DFT results

crystal, space group, system, theory, remark, result
CuInSn2, P4/mmm, "(110) surface, 6.8 Å film", GGA-PBEsol, -, mean density of states in a window of roughly ±0.2 eV centred on EF 0.343 states/eV per atom
Mg2 S7 Zn5, R3m, "Cd at the Mg position (site 2 of 2), sublattice concentration 1/6", M06-2X, -, calculated maximum bandgap in the neighbourhood of the Fermi energy 6.052 eV; calculated gap between the highest occupied and lowest unoccupied levels 6.052 eV
Ag1 Pd1 Sc1, I4mm, -, r2SCAN+rVV10, -, mean density of states in a window of roughly ±0.4 eV centred on EF 0.511 states/eV per atom
Cl6 K3 Ti1, R-3, -, r2SCAN+D3(BJ)-ATM, -, largest single-site spin moment (m_max) 0.877 Bohr magnetons
CoCu, R-3m, "(11-20) surface, 5.0 Å film", r²SCAN, -, mean distance to the closest neighbouring atom 2.369 Å; slab thickness between the outermost nuclei 3.623 Å; minimum atomic pair distance r_min 2.320 Å
Hf1 Mo1 Ni1 Ti1, F-43m, "(110) facet, 6.6 Å thick", HSE, doubtful: it includes the strain energy of another functional's geometry, γ_surf 2.37 J/m²
vanadium monoselenide (VSe), Cmcm, "Pt at the vanadium position, sublattice concentration 1/16", r2SCAN+D3(BJ), doubtful, total spin magnetic moment of the cell 5 Bohr magnetons; largest single-site spin moment (m_max) 2.564 Bohr magnetons
KAuCl2, P63/mmc, "(11-20) surface, 5.0 Å film", HSE, -, ionisation energy 7.04 eV
MgAs2O6, P-31m, "(11-20) surface, 7.2 Å film", HSE, -, calculated band gap 3.89 eV
bismuth sulfide (Bi2S3), R-3c, "(0001) facet, 6.2 Å thick", PBEsol+D3(BJ), -, electron affinity 3.92 eV
Co1 La1 P2 Pd1, P4/nmm, -, GGA-PBEsol, without LO-TO splitting, highest-frequency Γ mode without LO–TO splitting 373 cm⁻¹
Mg3 S4 Se2 Zn3, Cm, "neutral Mg-on-Se antisite (next to 1 Mg and 3 Zn), 36-atom supercell, referenced to the pure elements", optB86b-vdW, doubtful: it includes the strain energy of another functional's geometry, ΔEf 4.00 eV